Computed values

compound; system; method; remark; vacancy exchange barrier with a neighboring Zr vacancy [eV]
Ga at an Zr site in a-ZrB2; mean over sites; PBEsol on r2SCAN geometries; "not checked against measurements; a learned potential made the glass; only 2 sites gave a value; sites were chosen for an easy hop of the host's atom"; 0.37